Calculated properties

Crystal & Symmetry & Functional & Remark & Result & measured \\
\hline
Ag1 Cr4 Ga1 S8 & F-43m, cubic & r²SCAN shifted to the HSE06 gap & - & refractive index at long wavelengths 2.93; electronic permittivity 8.56; refractive index at 589 nm 3.43; onset of direct absorption at 1 per μm 1.93 eV; calculated onset above band gap 0.13 eV; onset of direct absorption at 10 per μm 2.50 eV & - \\
Mo1 N3 Sr1 & P1, triclinic & r²SCAN shifted to the HSE06 gap & - & refractive index at long wavelengths 2.86; electronic permittivity 8.16; refractive index at 589 nm 3.07; birefringence at long wavelengths 0.412; birefringence at 589 nm 0.666; onset of direct absorption at 1 per μm 1.62 eV & - \\
Cl4 Cs1 In1 Tl2 & P2/m, monoclinic & r²SCAN+rVV10 shifted to the HSE06 gap & - & refractive index at long wavelengths 1.98; electronic permittivity 3.93; refractive index at 589 nm 2.07; birefringence at long wavelengths 0.004; birefringence at 589 nm 0.005; Abbe number 14 & - \\
In1 S1 Se1 & P2$_1$/c, monoclinic & r²SCAN+rVV10 shifted to the HSE06 gap & - & refractive index at long wavelengths 2.69; electronic permittivity 7.24; refractive index at 589 nm 2.99; birefringence at long wavelengths 0.148; birefringence at 589 nm 0.272; onset of direct absorption at 1 per μm 2.49 eV & - \\
O3 Pu1 Sc1 & Pnma, orthorhombic & r²SCAN shifted to the HSE06 gap & - & refractive index at long wavelengths 2.12; electronic permittivity 4.49; refractive index at 589 nm 2.18; birefringence at long wavelengths 0.033; birefringence at 589 nm 0.046; Abbe number 19 & - \\
Ba1 F7 Mg1 Ni1 & P2$_1$/c, monoclinic & r²SCAN+U shifted to the HSE06 gap & - & refractive index at long wavelengths 1.59; electronic permittivity 2.52; refractive index at 589 nm 1.62; birefringence at long wavelengths 0.083; birefringence at 589 nm 0.095; Abbe number 27 & - \\
orthorhombic bismuth titanate & Aea2, orthorhombic & r²SCAN shifted to the HSE06 gap & - & refractive index at long wavelengths 2.38; electronic permittivity 5.67; refractive index at 589 nm 2.47; birefringence at long wavelengths 0.062; birefringence at 589 nm 0.075; Abbe number 22 & Bi4Ti3O12 (phase not stated): refractive index 2.59 (single crystal) \\
Ba2 O6 Ru1 Tb1 & Fm-3m, cubic & r²SCAN shifted to the HSE06 gap & 4f levels left out & refractive index at long wavelengths 2.26; electronic permittivity 5.10; refractive index at 589 nm 2.40; onset of direct absorption at 1 per μm 2.93 eV; calculated onset above band gap 0.72 eV; onset of direct absorption at 10 per μm 3.02 eV & - \\